Calculated properties

r²SCAN predicts that GaAlPAs (R3m, no. 160) (-3% uniaxial strain along [0001]) has an avg. transverse strain εT of 0.611 %.
r²SCAN gives greenockite (CdS) (-1% uniaxial strain along [0001]) an avg. transverse strain εT of 0.326 %.
r²SCAN gives WC-type ZrTe (+1.5% uniaxial strain along [11-20]) an avg. transverse strain εT of -0.437 %.
r²SCAN predicts that InGaAlAs3 (P3m1, no. 156) (-1.5% uniaxial strain along [0001]) has an avg. transverse strain εT of 0.328 %.
r²SCAN gives AlAs (P42/mnm) (-1.2% uniaxial strain along [110]) an avg. transverse strain εT of 0.346 %.
r²SCAN predicts that In4Ga2As3Sb3 (P3m1) (-0.5% uniaxial strain along [1-100]) has an avg. transverse strain εT of 0.128 %.
r²SCAN gives SrPtGe3 (I4mm, no. 107) (+2.4% uniaxial strain along [001]) an avg. transverse strain εT of -0.852 %.
r²SCAN gives BaRh2Sn (R-3m) (+0.75% uniaxial strain along [0001]) an avg. transverse strain εT of -0.083 %.
r²SCAN predicts that CsLiI2 (P4/nmm, no. 129) (+1.5% uniaxial strain along [001]) has an avg. transverse strain εT of -0.132 %.
r²SCAN predicts that InBPSb (R3m, no. 160) (-1.5% uniaxial strain along [0001]) has an avg. transverse strain εT of 0.297 %.
r²SCAN predicts that AgGaSe2 (P-4m2, no. 115) (+1.6% uniaxial strain along [110]) has an avg. transverse strain εT of -0.654 %.
r²SCAN predicts that w-BN (P63mc) (+2.4% uniaxial strain along [1-100]) has an avg. transverse strain εT of -0.206 %.
r²SCAN predicts that B3PAsSb (P3m1) (-0.8% uniaxial strain along [0001]) has an avg. transverse strain εT of 0.090 %.
r²SCAN gives 4H-ZnS (P63mc) (-1% uniaxial strain along [11-20]) an avg. transverse strain εT of 0.288 %.
r²SCAN predicts that SnSi2Ge3 (I-4m2, no. 119) (-1% uniaxial strain along [001]) has an avg. transverse strain εT of 0.281 %.
r²SCAN predicts that TaIrRhZn (I-4m2) (+0.75% uniaxial strain along [001]) has an avg. transverse strain εT of -0.298 %.